Computed values

| Formula | Case | Theory | net unpaired spin on all arsenic atoms combined [electrons] | net unpaired spin on all oxygen atoms combined [electrons] | net unpaired spin on all silicon atoms combined [electrons] |
|---|---|---|---|---|---|
| low quartz (SiO2) | arsenic-for-silicon substitution complexed with the silicon vacancy (AsSi–VSi), charge 0, spin 1/2, about C1 symmetry | HSE06 | 0.00 | 0.99 | 0.01 |